formula	space group	theory	formation energy from the elements [eV per atom]	lab value
Sr5Ge7	P-62m	r²SCAN	-0.60	-
rhombohedral Li2NpMoO6	R3	r²SCAN	-2.59	-
orthorhombic YInSi	Cmcm	r²SCAN	-0.58	-
tetragonal TiNbMnRu	P4mm	r²SCAN	-0.36	-
tetragonal LaNiRhSbAs	P4/nmm	r²SCAN	-0.95	-
Sr4MgRh	C2/c	r²SCAN	-0.12	-
cubic W2Cu3Ga8	I-43d	r²SCAN	-0.12	-
monoclinic Tb2ZnMnO6	P21/c	r2SCAN+U	-2.96	-
Hf2Ni	C2/m	r²SCAN	-0.30	-
monoclinic Zr3ZnGa3	C2/m	r²SCAN	-0.64	-
tetragonal SmNiB4	I4/mmm	r²SCAN	-0.62	-
hexagonal Ca2PdIn3	P63/mmc	r²SCAN	-0.62	-
rhombohedral K4La3CeTe8	R-3m	r2SCAN+rVV10	-1.73	-
monoclinic C12H9ClN4O3	Cc	r2SCAN+rVV10	-0.09	-
orthorhombic CrNi2	Cmcm	r²SCAN	0.04	-
trigonal K3Li2PdF9	P-3m1	r²SCAN	-2.62	-
rhombohedral IrPdBi6	R-3	r2SCAN+rVV10	0.01	-
hexagonal Al5O8	P63mc	r²SCAN	-3.07	-
CrNi14Sb	P4/mmm	r²SCAN	0.01	-
cubic Nd3Rh4Ge13	Pm-3n	r²SCAN	-0.52	-
monoclinic CuAl2O4	Cm	r2SCAN+U	-2.60	CuAl2O4 (Fd-3m): formation enthalpy -1823 kJ/mol (298 K)
monoclinic MoO2ICl	Cc	r2SCAN+rVV10	-1.46	-
green phase BaYb2CuO5	-	r2SCAN+U	-2.84	-
monoclinic Fe2NbS3	P21/m	r2SCAN+rVV10	-0.70	-